amorphous InGaZnO4, Ga atom (bonded to 4 O; 3.35 Å from the defect) at an O vacancy (charge +2; the missing O was bonded to 2 In and 1 Zn; nearest metals In at 1.9 Å, In at 2.3 Å, Zn at 2.4 Å, Ga at 3.4 Å and Ga at 3.5 Å) by HSE06 on r2SCAN geometries (remark: such values missed their lab check; a learned potential made the glass; includes a lasting rearrangement of the glass) → nuclear quadrupole coupling constant C_Q of ⁷¹Ga -18.9 MHz